Simulation summary

formula	space group	method	remark	result
SrPt2Cd3	P6/mmm, #191	DFT (LDA)	doubtful: it includes the strain energy of another functional's geometry	heat of formation -0.4 eV/atom
Ge4S3Te	C2/m	DFT-r2SCAN	-	average volume per atom 22 Å³/atom
SrCaBiI	R3m, #160	DFT-HSE06	-	average volume per atom 39 Å³/atom
MoCu4Al3	P4/mmm, #123	DFT-PBEsol	-	elastic modulus C33 165.9 GPa; elastic modulus C44 90.63 GPa; Hill-averaged Poisson ratio 0.350; polycrystalline longitudinal elastic wave velocity vl 5.704 km/s; polycrystalline transverse sound velocity 2.740 km/s; Debye temperature (elastic) 390.2 K